Relaxed structures from a DFT study of the gas-phase protolysis Rh(CH3O)F5 + CH3OH → Rh(CH3O)2F4 + HF

They can include metastable forms and fragments. Learned potentials proposed many of the starting structures.

The products' complex (2 C, 5 F, 7 H, 2 O and 1 Rh atoms, doublet), relaxed in ωB97X-D3(BJ):
17
pbc="F F F"
Rh 0.608 -0.404 0.019
C 0.765 -0.149 -2.8
H 0.038 0.682 -2.673
H 1.402 -0.033 -3.687
H 0.138 -1.065 -2.826
O 1.547 -0.198 -1.658
F 0.092 2.229 2.361
F -0.672 0.875 -0.512
F 1.86 -1.651 0.564
F 1.639 1.022 0.746
F -0.487 -1.732 -0.716
C -1.614 -0.32 1.887
H -2.167 -0.561 0.964
H -1.606 0.797 1.971
H -2.03 -0.756 2.808
O -0.279 -0.64 1.779
H 0.766 1.904 1.771
